DFT results

Crystal & System & Method & Remark & Result \\
\hline
amorphous InGaZnO4 & Ga atom (bonded to 5 O; 3.93 Å from the defect) at an O vacancy (charge +2; the missing O was bonded to 1 Ga and 3 Zn; nearest metals Zn at 2.1 Å, Zn at 2.6 Å, Zn at 2.7 Å, Ga at 2.9 Å and In at 3.5 Å) & LAK on r2SCAN geometries & such values missed their lab check; a learned potential made the glass & ⁷¹Ga quadrupolar coupling constant C_Q -13.9 MHz \\
SiMe3(NMe2) adsorbed on amorphous SiO2 with 4.1 Si-CH3 per nm² & coverage 0.69 per nm², intact & r2SCAN+rVV10 & one small patch, and a learned potential made the glass & adsorbate net charge from Bader analysis 0.02 e; shift in the local vacuum level above the surface upon adsorption 0.04 eV \\